First-principles data

bare (100)-oriented copper surface, ordered monolayer of the phosphonic acid C6H7O3P (R-PO(OH)2 → RPO3* + H2, R = phenyl), packing density 5.26 molecules/nm², 2 per supercell / rev-vdW-DF2 (remark: this kind of calculation missed its lab check; such tilts were far too large) / average inclination of the tails to the substrate normal 8.5 deg